Computed values

Q: What does r2SCAN ΔSCF on r2SCAN+rVV10 geometries give for a surface O atom (bonded to 2 Hf, and to B of the adsorbate; 0.3 Å below the adsorbate-free surface's top heavy atom) beside intact adsorbed BF3 on aminated (001) surface of monoclinic HfO₂ with 3.8 bridging NH₂ and 3.8 bridging OH groups per nm² (coverage = 0.95/nm2) (remark: its lab check passed, but had no case like this; the surface is metastable, as it has a lower form)?
A: The binding energy Eb of the oxygen 1s level with respect to the vacuum level of the surface without adsorbates (calibrated to one measured line) is 535.69 eV, the O 1s core-level shift with respect to the substrate line is 0.98 eV, the initial-state contribution to the substrate-referenced oxygen 1s binding-energy shift is 0.20 eV and the O 1s XPS shift due to final-state effects, measured from the substrate's own peak is 0.78 eV.